Calculated properties

rVV10 predicts that HRhO2 [Pmn2_1] (remark: without LO-TO splitting) has a highest Γ-point phonon frequency of 3500 cm^-1.
DFT-r2SCAN gives Cs2SeCl4Br2 [I4/mmm] (remark: without LO-TO splitting) a highest Γ-point phonon frequency of 260 cm^-1.